We ran PBEsol+SOC on ordered Mg0.5Zn0.5Sc2Ag (R-3m) and found that its average DOS within approximately ±0.2 eV of the Fermi level is 1.077 states/eV per atom.
We ran hybrid DFT (HSE06) on Au2Cr2O7 (C2/m) (in the Ag2Cr2O7 lattice) and found that its calculated band gap is 0.68 eV.
When GaLa2Te (P4/mmm) is calculated with hybrid DFT (HSE06), the formation energy per atom is -1.17 eV atom⁻¹.
When NbSe3 (P21/m) is calculated with rev-vdW-DF2, the calculated band gap is 0.00 eV.
When Cu6NiRu (P4/mmm) is calculated with DFT (r2SCAN), the volume per atom is 11.7 Å³ per atom.
We ran DFT (r2SCAN) on ordered Mg0.5Zn0.5SnP2O8 (C2/m) (ε_biax = -1.5% in the (001) plane) and found that its cell parameter a is 14.88 Å, its unit cell dimension b is 5.196 Å, its cell length c is 7.960 Å, its theoretical density is 4.375 g/cc, its mean NN distance is 1.599 Å and its minimum distance from O to its nearest neighbors is 1.478 Å.
We ran DFT (r2SCAN) on MoS6SrW (C2/c) (remark: doubtful) and found that its mh* (harmonic average over directions) is 0.639 m_0.
We ran DFT (r2SCAN) on Pd8CuAuIn6 (I4/mmm) and found that its cell parameter a is 4.631 Å, its cell length c is 25.13 Å, its theoretical density is 11.10 g/cc, its mean NN distance is 2.784 Å, its minimum distance from Au to its nearest neighbors is 2.756 Å and its maximum distance from Au to its first-shell neighbors is 3.275 Å.